## baddeleyite (O2Zr), Cl-Sc pair (Cl_{O}–Sc_{Zr}), charge -1, spin 1/2, on the O site with 3 Zr at a mean 2.09 Å, about C1 symmetry, nucleus: Zr with 7 O at 2.03 to 2.30 Å, 4.0 Å from the atom with the most spin
DD-PBE0 on HSE06 geometries results
remark: hardly checked against measurements for such a metal; the orbital term is left out, and may be large; the isotropic part lacks core polarization
axial hyperfine parameter b of ⁹¹Zr (defined by A∥ = a + 2b): 0.82 MHz